Calculated properties

| formula | space group | system | theory | remark | result |
|---|---|---|---|---|---|
| trigonal Te | P3121 | As on Te's site | HSE06 | this method missed its lab check | highest stable defect charge state 0.00 e; lower limit of the stable charge states -1 e |
| NiSi | Pnma | interstitial H, most stable site, H taken from H2 gas | PBEsol on rescaled r2SCAN geometries | not checked against measurements | E_sol (no ZPE) 0.79 eV; impurity solution energy after r2SCAN zero-point correction 0.82 eV |
| 5-layer stack of BN in Ab Bc Ab Ca Ac stacking | - | sites lettered from the bottom, anions in capitals | optB86b-vdW | not checked against measurements | energy of the valence band top measured from the vacuum level above -6.009 eV; EC − E_vac,top -1.871 eV |
| Ga2O3 with an amorphous structure | - | Ga atom (neighbours O at 1.83, 1.87 and 1.91 Å; H at 1.54 Å; nearest metal Ga at 3.10 Å; 1.54 Å from the defect) at interstitial H (charge -1; as H on metal; nearest metals Ga at 1.5 Å, Ga at 1.9 Å, Ga at 2.9 Å, Ga at 3.2 Å and Ga at 3.3 Å) | r²SCAN | not checked against measurements; a learned potential made the glass; usually not the lowest form at this charge; without the cell's charged background, about 0.2 eV higher per unit of positive charge; with the core hole its sign may differ | initial-state ΔBE(Ga 1s) vs. the Ga mean in the defect-free film -0.01 eV; initial-state Ga 1s core-level shift (CLS) from the same atom's binding energy in the pristine structure -0.11 eV |